HSE06 hybrid DFT predicts that Zn substituting for In (site 4 of 4) in Ca2LaIn9 [P4/mmm] (1 in 18) has a density of states within about 0.4 eV of the Fermi level of 0.409 states/eV per atom.
r2SCAN meta-GGA predicts that neutral antisite calcium on the palladium sublattice in Ca2PdIn [P4/mmm] (cell size N_atoms = 32) has a density of states within about 0.4 eV of the Fermi level of 0.536 states/eV per atom.
DFT (PBEsol) predicts that the neutral yttrium vacancy in YGaGe [P3m1] (cell size N_atoms = 24) has a density of states within about 0.4 eV of the Fermi level of 0.297 states/eV per atom.
EV93 gives Sn7Ge2Si5 [Imm2] a density of states within about 0.4 eV of the Fermi level of 0.096 states/eV per atom.
DFT-LDA predicts that Zn substituting for As (next to 6 Zr) in HfZrSbAs [P-3m1] (1 in 8) has a density of states within about 0.4 eV of the Fermi level of 0.433 states/eV per atom.
r2SCAN meta-GGA predicts that neutral antisite vanadium on the niobium sublattice in NbVGe2Sb2 [P4mm] (cell size N_atoms = 24) has a density of states within about 0.4 eV of the Fermi level of 0.294 states/eV per atom.
r2SCAN+D3(BJ) gives ordered Hf0.75Zr0.25Ru [Pmmm] a density of states within about 0.4 eV of the Fermi level of 0.247 states/eV per atom.
DFT (PBEsol) predicts that Ti2Pt3Pd3 [P6_3/mmc] has a density of states within about 0.4 eV of the Fermi level of 0.400 states/eV per atom.